When rock-salt InSe (space group Fm-3m, No. 225) is calculated with HSE06, the average DOS within approximately ±0.4 eV of the Fermi level is 0.407 states/eV per atom.
We ran r2SCAN on Ge2Si7C (space group Cm, No. 8) and found that its average DOS within approximately ±0.4 eV of the Fermi level is 0.041 states/eV per atom.
When PdAu2Ag5 (space group Pbam, No. 55) is calculated with r2SCAN, the average DOS within approximately ±0.4 eV of the Fermi level is 0.276 states/eV per atom.
We ran HISS on Rh3CuZn2 (space group Cmmm) and found that its average DOS within approximately ±0.4 eV of the Fermi level is 0.495 states/eV per atom.
When Mo_W (site 4 of 4) in NbW7 (space group P4/mmm, No. 123) (1 out of 28) is calculated with r2SCAN, the average DOS within approximately ±0.4 eV of the Fermi level is 0.382 states/eV per atom.
When v_O^{×} (2-fold site) in Sr3Cr2O8 (space group R-3m, No. 166) (cell size N_atoms = 26) is calculated with r2SCAN, the average DOS within approximately ±0.4 eV of the Fermi level is 0.382 states/eV per atom, the spin polarisation of the electronic states near the Fermi level is 99.94 % and the M_tot per cell is 6 μB.
We ran HSE06 on Rb_Ba (next to 6 Ba, 3 Pt and 4 Si) in Ba2PtSi (space group Amm2, No. 38) (1 out of 16) and found that its average DOS within approximately ±0.4 eV of the Fermi level is 0.421 states/eV per atom.
When Heusler ScNi2Al is calculated with MS0, the average DOS within approximately ±0.4 eV of the Fermi level is 0.619 states/eV per atom.
We ran OFR2 on Fe2CoPt2Ni3 (space group P4mm, No. 99) and found that its average DOS within approximately ±0.4 eV of the Fermi level is 0.802 states/eV per atom, its spin polarisation of the electronic states near the Fermi level is -51.90 % and its maximum atom-resolved spin moment is 3.023 μB.
When CoTeBr (space group Pmmn) is calculated with LDA, the average DOS within approximately ±0.4 eV of the Fermi level is 1.308 states/eV per atom and the maximum atom-resolved spin moment is 0.001 μB.
We ran OFR2 on Si_Se^{×} (site 2 of 2) in Y4SiSe3 (space group I4/mmm, No. 139) (cell size N_atoms = 32) and found that its average DOS within approximately ±0.4 eV of the Fermi level is 0.300 states/eV per atom.
We ran PBEsol+SOC on As_Si in Co3Si (space group P6_3/mmc, No. 194) (1 out of 6) and found that its average DOS within approximately ±0.4 eV of the Fermi level is 1.361 states/eV per atom.
When Ag_Ru in Ti6RuCo3Cu2 (space group P4mm, No. 99) (1 out of 4) is calculated with vdW-DF2, the average DOS within approximately ±0.4 eV of the Fermi level is 1.226 states/eV per atom, the spin polarisation of the electronic states near the Fermi level is 1.92 % and the maximum atom-resolved spin moment is 0.735 μB.
When Cd_Al in Co2Al2Si (space group P-3m1, No. 164) (1 out of 12) is calculated with HSE06, the average DOS within approximately ±0.4 eV of the Fermi level is 0.437 states/eV per atom.
We ran r2SCAN on Al2B4SbAs5 (space group Cm, No. 8) and found that its average DOS within approximately ±0.4 eV of the Fermi level is 0.117 states/eV per atom.
We ran LDA on BaAg2BiP (space group P4/nmm) and found that its average DOS within approximately ±0.4 eV of the Fermi level is 0.255 states/eV per atom.